Computed values

Compound	Symmetry	System	Theory	Remark	Result
diamond cubic elemental silicon	#227	In–B defect pair (In$_{\mathrm{Si}}$–B$_{\mathrm{Si}}$), net spin 0 μB at charge 0 and 1 μB at charge -1	HISS + one-dimensional multiphonon theory with HSE06 coupling	the spin is unsure; from an extrapolated curve; near or past the s-wave limit, so it only shows fast capture; such values missed their lab check badly, and real capture can be far faster	direct MPE hole capture cross section at room temperature (initial charge -1) 1.1e-13 cm²
4H-carborundum	#186	substitutional Be on the C site (Be$_{\mathrm{C}}$), on the quasi-cubic site of C, net spin 3 μB at charge +1 and 2 μB at charge 0	HISS + one-dimensional multiphonon theory with HSE06 coupling	one charge is never the lowest (negative U); the same atoms are lower as another defect; the spin is unsure; from an extrapolated curve; other routes probably dominate; such values missed their lab check badly, and real capture can be far faster	direct nonradiative multiphonon electron capture cross section at room temperature, initial charge state +1 1.7e-23 cm²
monoclinic gallium sesquioxide	-	substitutional Cr on the Ga site (Cr$_{\mathrm{Ga}}$), on the Ga site with 4 O neighbours at a mean 1.84 Å, net spin 1 μB at charge +2 and 2 μB at charge +1, in a metastable form at charge +1	r²SCAN + one-dimensional multiphonon theory with HSE06 coupling	the host also self-traps holes; the repulsion is overstated; such values missed their lab check badly, and real capture can be far faster	direct MPE hole capture cross section at room temperature (initial charge +1) 1.4e-21 cm²
wurtzite gallium mononitride	-	H–Li defect pair (H$_{\mathrm{i}}$–Li$_{\mathrm{Ga}}$), net spin 1 μB at charge 0 and 0 μB at charge -1	r²SCAN + one-dimensional multiphonon theory with HSE06 coupling	from an extrapolated curve; near or past the s-wave limit, so it only shows fast capture; such values missed their lab check badly, and real capture can be far faster	direct MPE hole capture cross section at room temperature (initial charge -1) 2.6e-13 cm²
indium gallium zinc oxide	#10	substitutional Co on the Ga site (Co$_{\mathrm{Ga}}$), with its cations ordered, net spin 4 μB at charge 0 and 3 μB at charge -1	HSE06 + one-dimensional multiphonon theory	other routes probably dominate; such values missed their lab check badly, and real capture can be far faster	direct nonradiative multiphonon electron capture cross section at room temperature, initial charge state 0 2.5e-18 cm²; direct nonradiative multiphonon electron capture cross section at T = 150 K, initial charge state 0 4.1e-18 cm²; direct nonradiative multiphonon electron capture cross section at T = 450 K, initial charge state 0 1.8e-18 cm²; direct multiphonon rate coefficient for electron capture at room temperature into the defect with initial charge q = 0 5.9e-11 cm³/s; E$_{a}$ of the electron capture cross section around 300 K, defect initially in charge state 0 -0.02 eV; direct MPE hole capture cross section at room temperature (initial charge -1) 8.2e-18 cm²
beta-trisilicon tetranitride	-	vacant N site (Va$_{\mathrm{N}}$), on the N site with 3 Si neighbours at a mean 1.74 Å, net spin 1 μB at charge -2 and 0 μB at charge -3	DD-r²SCAN + one-dimensional multiphonon theory with HSE06 coupling	a lower electronic state was found; the repulsion is overstated; such values missed their lab check badly, and real capture can be far faster	direct nonradiative multiphonon electron capture cross section at room temperature, initial charge state -2 1.3e-20 cm²
α-aluminum(III) oxide	#167	vacant Al site (Va$_{\mathrm{Al}}$), net spin 3 μB at charge 0 and 2 μB at charge -1	DD-r²SCAN + one-dimensional multiphonon theory with HSE06 coupling	the spin is unsure; the carrier changes its orbital on the way; from an extrapolated curve; other routes probably dominate; such values missed their lab check badly, and real capture can be far faster	direct MPE hole capture cross section at room temperature (initial charge -1) 1.6e-17 cm²
alpha-quartz SiO2	P3221	S on O's site next to a vacancy of O, net spin 1 μB at charge +1 and 0 μB at charge 0, in a metastable form at charge +1	DD-r²SCAN + one-dimensional multiphonon theory with HSE06 coupling	one charge is never the lowest (negative U); from an extrapolated curve; depends on where the coupling is taken; such values missed their lab check badly, and real capture can be far faster	direct MPE hole capture cross section at room temperature (initial charge 0) 2.3e-22 cm²
m-zirconium(IV) oxide	-	substitutional W on the Zr site (W$_{\mathrm{Zr}}$), net spin 2 μB at charge 0 and 3 μB at charge -1	r²SCAN + one-dimensional multiphonon theory with HSE06 coupling	from an extrapolated curve; other routes probably dominate; such values missed their lab check badly, and real capture can be far faster	direct nonradiative multiphonon electron capture cross section at room temperature, initial charge state 0 1.4e-20 cm²
ferroelectric orthorhombic hafnium(IV) oxide	-	H in an interstitial position (H$_{\mathrm{i}}$), net spin 0 μB at charge +1 and 1 μB at charge 0	DD-r²SCAN + one-dimensional multiphonon theory with HSE06 coupling	one charge is never the lowest (negative U); from an extrapolated curve; other routes probably dominate; near or past the s-wave limit, so it only shows fast capture; such values missed their lab check badly, and real capture can be far faster	direct nonradiative multiphonon electron capture cross section at room temperature, initial charge state +1 2.4e-14 cm²
zinc-blende Si$_{0.5}$Ge$_{0.5}$	-	vacancy–Sb defect pair (Va$_{\mathrm{Ge}}$–Sb$_{\mathrm{Si}}$), an ordered alloy, net spin 1 μB at charge 0 and 0 μB at charge -1	DD-r²SCAN + one-dimensional multiphonon theory with HSE06 coupling	the same atoms are lower as another defect; may be a broken-symmetry spin state; it has rearranged away from the named sites; a lower electronic state was found; the carrier changes its orbital on the way; a real capture probably passes through an excited state; one vibration describes it poorly; from an extrapolated curve; such values missed their lab check badly, and real capture can be far faster	direct nonradiative multiphonon electron capture cross section at room temperature, initial charge state 0 9.4e-20 cm²
bixbyite diindium trioxide	#206	substitutional vanadium on the In site, on the In site with 6 O neighbours at a mean 2.19 Å, net spin 1 μB at charge +1 and 2 μB at charge 0	DD-r²SCAN + one-dimensional multiphonon theory with HSE06 coupling	the carrier changes its orbital on the way; the host also self-traps holes; from an extrapolated curve; other routes probably dominate; such values missed their lab check badly, and real capture can be far faster	direct MPE hole capture cross section at room temperature (initial charge 0) 2.9e-21 cm²
germanium-I	-	substitutional Mo (Mo$_{\mathrm{Ge}}$), net spin 2 μB at charge 0 and 1 μB at charge -1	HSE06 + one-dimensional multiphonon theory	the spin is unsure; other routes probably dominate; such values missed their lab check badly, and real capture can be far faster	direct nonradiative multiphonon electron capture cross section at room temperature, initial charge state 0 2.6e-19 cm²; direct nonradiative multiphonon electron capture cross section at T = 150 K, initial charge state 0 4.6e-19 cm²; direct nonradiative multiphonon electron capture cross section at T = 450 K, initial charge state 0 1.8e-19 cm²; direct multiphonon rate coefficient for electron capture at room temperature into the defect with initial charge q = 0 6.5e-12 cm³/s; E$_{a}$ of the electron capture cross section around 300 K, defect initially in charge state 0 -0.02 eV